Calculated properties

formula	system	theory	remark	result
amorphous Si3N4 with 4.3 NH2 and 4.3 NH per nm², carrying the product of N-H* + MoO2(acac)2 → N-MoO2(acac)* + Hacac	reaction MoO2(acac)* + H2 → MoHO2* + Hacac, 2.33 nm² cell	ωB97M-V//r2SCAN+rVV10	not checked against measurements; its edge-sharing tetrahedra may be unusually reactive; one patch of a glass that a learned potential made; the precursor's own reaction is doubtful; the reference surface relaxed to a lower form; the slab has a lower form	activation barrier from the adsorbed state 1.57 eV; apparent barrier (transition state vs. separated reactants) 1.50 eV; reaction energy to the adsorbed products, relative to the separated reactants 0.91 eV; overall energy change of reaction from isolated reactants to isolated products 1.29 eV; product desorption energy 0.38 eV
Ru(0001) slab carrying a complete H adlayer in the fcc hollows	reaction Hf(NEtMe)4 → Hf(NEtMe)3* + NEtMe* (Hf(NEtMe)4 = tetrakis(ethylmethylamido)hafnium), A = 1.01 nm² per cell	r2SCAN+rVV10	this method missed its lab check on barriers; a lower path may exist; crowded by its periodic images	activation barrier from the adsorbed state 1.21 eV; apparent barrier (transition state vs. separated reactants) -0.05 eV
amorphous HfO2 with 6.7 OH per nm²	reaction Ge2H6 → GeH3* + GeH3*, 1.19 nm² cell	HSE06-D3(BJ)//r2SCAN+rVV10	r2SCAN+rVV10 missed its lab check on barriers; a lower path may exist; one patch of a glass that a learned potential made	activation barrier from the adsorbed state 1.09 eV; apparent barrier (transition state vs. separated reactants) 0.27 eV
hydroxylated m-ZrO$_{2}$($\bar{1}$11) with 4.5 × 10¹⁴ bridging OH/cm²	reaction Ru(cymene)(chd) → Ru(cymene)* + chd (Ru(cymene)(chd) = (1,3-cyclohexadiene)(p-cymene)ruthenium), A = 1.33 nm² per cell	rev-vdW-DF2//r2SCAN+rVV10	r2SCAN+rVV10 missed its lab check on barriers; a higher saddle may lie on the way; a lower path may exist; an approximate top, which may be no true saddle; crowded by its periodic images; other bonds change too	activation barrier from the adsorbed state 2.44 eV; apparent barrier (transition state vs. separated reactants) 1.49 eV
clean (100)-oriented TiN surface	reaction [CHO2]* + Mo(CO)6 → [CHO2]Mo(CO)5* + CO at a full inhibitor layer of HCOOH (bound by HCOOH → CHO2* + ½ H2; 5.6 per nm²), A = 1.78 nm² per cell	optB88-vdW//r2SCAN+rVV10	not checked against measurements; from a constrained structure, not a true saddle; its electronic state is in doubt	activation barrier from the adsorbed state 1.79 eV
hydroxylated rutile-type SnO$_{2}$(110) with 4.7 μ1-OH and 4.7 μ2-OH per nm²	reaction O-H* + RuO4 → O-RuO3(OH)*, A = 1.29 nm² per cell	r2SCAN+rVV10	this method missed its lab check on barriers; sensitive to the slab's thickness	activation barrier from the adsorbed state 1.00 eV; apparent barrier (transition state vs. separated reactants) 0.51 eV
clean c-TaN(100), distorted	reaction pyridine → C5H4N* + H* (by C-H scission, with the H going to the surface's N), A = 1.54 nm² per cell	r2SCAN+rVV10	this method missed its lab check on barriers; a structure isn't fully relaxed; the ideal slab's distortion is peculiar to this cell	activation barrier from the adsorbed state 1.75 eV; apparent barrier (transition state vs. separated reactants) -0.80 eV
disordered RuO$_{2}$ layer on Ru(0001), with 3.8 OH per nm² (a model of ruthenium's native oxide)	reaction O-H* + hexyne → O-(hexyne·H)* (hexyne = 3-hexyne), A = 1.57 nm² per cell	rev-vdW-DF2//r2SCAN+rVV10	r2SCAN+rVV10 missed its lab check on barriers; a structure isn't fully relaxed; its electronic state is in doubt; one patch of a glass that a learned potential made; other bonds change too; the path was followed in a higher electronic state	activation barrier from the adsorbed state 1.44 eV; apparent barrier (transition state vs. separated reactants) 0.43 eV; max ΔE‡ from a minimum on the path 1.65 eV
OH-terminated amorphous Al$_{2}$O$_{3}$ (7.2 OH nm⁻²)	reaction C4H11O3Si* + H2 → Si(nBu)(OH)3 + H* at a full inhibitor layer of butyltrihydroxysilane (bound by Si(nBu)(OH)3 + OH* → SiC4H11O3* + H2O; 3.6 per nm²), A = 1.11 nm² per cell	optB88-vdW//r2SCAN+rVV10	r2SCAN+rVV10 missed its lab check on layers' densities and losses; one patch of a glass that a learned potential made; the slab has a lower form	activation barrier from the adsorbed state 2.28 eV; apparent barrier (transition state vs. separated reactants) 2.23 eV; reaction energy to the adsorbed products, relative to the separated reactants 1.71 eV; overall energy change of reaction from isolated reactants to isolated products 3.19 eV; product desorption energy 1.48 eV
methylated amorphous SiO2 (a model of SiOCH), with 2.8 Si-CH3 and 1.4 OH per nm², carrying the product of O-H* + Mo(PhEt)2 → O-Mo(PhEt)(PhEt·H)*	reaction Mo(PhEt)(PhEt·H)* + H2 → MoH(PhEt)* + PhEt·H2, 1.45 nm² cell	rev-vdW-DF2//r2SCAN+rVV10	not checked against measurements; a lower path may exist; one patch of a glass that a learned potential made; the precursor's own reaction is doubtful; the slab may have a lower form	activation barrier from the adsorbed state 0.92 eV; apparent barrier (transition state vs. separated reactants) 0.84 eV
Si$_{0.5}$Ge$_{0.5}$(100)-2×1 surface with one hydrogen atom bonded to each end of every dimer	reaction Si-H* + Hf(NMe2)4 → Si-NMe2* + HfH(NMe2)3 (Hf(NMe2)4 = tetrakis(dimethylamido)hafnium), A = 1.22 nm² per cell	r2SCAN+rVV10	this method missed its lab check on barriers; an approximate top, which may be no true saddle; one random arrangement of the alloy	activation barrier from the adsorbed state 0.73 eV; apparent barrier (transition state vs. separated reactants) 0.04 eV
amorphous WO3 with 4.1 OH per nm² (a model of tungsten's native oxide), carrying the product of O-H* + Mo(MeCp)(CO)2(NO) → O-Mo(CO)2(NO)* + MeCpH	reaction Mo(CO)2(NO)* + H2 → MoH(CO)2(NO)* + H* (with that H on an atom that held the fragment), A = 1.46 nm² per cell	optB88-vdW//r2SCAN+rVV10	not checked against measurements; a lower path may exist; includes a rearrangement of the surface; one patch of a glass that a learned potential made; the path was followed in a higher electronic state; the precursor's own reaction is doubtful	activation barrier from the adsorbed state 1.56 eV
OH-terminated amorphous Ta$_{2}$O$_{5}$ (4.7 OH nm⁻²)	reaction Mo(MeCp)(CO)2(NO) → Mo(MeCp)(CO)(NO)* + CO (Mo(MeCp)(CO)2(NO) = dicarbonyl(methylcyclopentadienyl)(nitrosyl)molybdenum), A = 1.27 nm² per cell	ωB97M-V//r2SCAN+rVV10	r2SCAN+rVV10 missed its lab check on barriers; one patch of a glass that a learned potential made; other bonds change too; the slab has a lower form	activation barrier from the adsorbed state 1.25 eV; apparent barrier (transition state vs. separated reactants) -0.23 eV
bare tungsten(110)	reaction [C4H10O3P]H* + MoF6 → [C4H10O3P]MoF5* + HF at a full inhibitor layer of butylphosphonic acid (bound by BuPO3H2 → PC4H10O3* + ½ H2; 5.4 per nm²), A = 1.48 nm² per cell	rev-vdW-DF2//r2SCAN+rVV10	not checked against measurements; an unconfirmed saddle; its electronic state is in doubt; the adsorbed precursor is ionized, so this holds only at about one per cell	activation barrier from the adsorbed state 1.28 eV
clean (001) surface of C54-type TiSi$_{2}$	reaction [C2H5O]* + MoCl5 → Cl* + [C2H5O]MoCl4 at a full inhibitor layer of ethanol (bound by EtOH → C2H5O* + H*; 5.1 per nm²), A = 1.57 nm² per cell	rev-vdW-DF2//r2SCAN+rVV10	not checked against measurements; an unconfirmed saddle; the adsorbed precursor is ionized, so this holds only at about one per cell; the slab has a lower form	activation barrier from the adsorbed state 0.81 eV
amorphous MoO3 with 4.1 OH per nm² (a model of molybdenum's native oxide), carrying the product of Ru(PhEt)(Et-chd) → Ru(PhEt)* + Et-chd	reaction Ru(PhEt)* + H2 → RuH(PhEt·H)*, A = 1.46 nm² per cell	optB88-vdW//r2SCAN+rVV10	not checked against measurements; a lower path may exist; a structure isn't fully relaxed; an approximate top, which may be no true saddle; includes a rearrangement of the surface; its electronic state is in doubt; one patch of a glass that a learned potential made; the precursor's own reaction is doubtful	activation barrier from the adsorbed state 1.16 eV
2×1 reconstruction of Si(100) with one NH$_{2}$ and one H coadsorbed on each dimer and NH$_{2}$ at the same end of every dimer in a row	reaction N-H* + HfCp(NMe2)3 → N-Hf(NMe2)3* + CpH (HfCp(NMe2)3 = (cyclopentadienyl)tris(dimethylamido)hafnium), A = 1.18 nm² per cell	r2SCAN+rVV10	this method missed its lab check on barriers; a higher saddle may lie on the way; crowded by its periodic images	activation barrier from the adsorbed state 1.61 eV; apparent barrier (transition state vs. separated reactants) 0.84 eV
bare molybdenum(110)	reaction C2H5S* → C2H5* + S* at a full inhibitor layer of diethyl disulfide (bound by Et2S2 → 2 C2H5S*; 2.6 per nm²), A = 1.54 nm² per cell	r2SCAN+rVV10	this method missed its lab check on layers' densities and losses	activation energy barrier 0.51 eV
model of the native oxide film on cobalt, wurtzite CoO(0001) with bridging OH at a surface density of 5.7 nm⁻²	reaction C2H5O* + H2 → EtOH + H* at a full inhibitor layer of ethanol (bound by EtOH + OH* → C2H5O* + H2O; 5.7 per nm²), A = 1.40 nm² per cell	r2SCAN+rVV10	this method missed its lab check on layers' densities and losses; includes a rearrangement of the surface; the reference surface relaxed to a lower form	activation barrier from the adsorbed state 0.58 eV
bare copper(111)	reaction Ru(dmpd)2 → Ru(dmpd)* + dmpd* (Ru(dmpd)2 = bis(2,4-dimethylpentadienyl)ruthenium), A = 1.48 nm² per cell	optB88-vdW//r2SCAN+rVV10	r2SCAN+rVV10 missed its lab check on barriers; from a constrained structure, not a true saddle	activation barrier from the adsorbed state 1.78 eV; apparent barrier (transition state vs. separated reactants) 0.77 eV